- 2H-MoS2 (P63/mmc), C on S's site, 2H polytype, at the measured lattice, charge -1, C3v symmetry: HSE06 interatomic distance d_C–Mo from the defect C, averaged over 3 adjacent Mo atoms 2.039 Å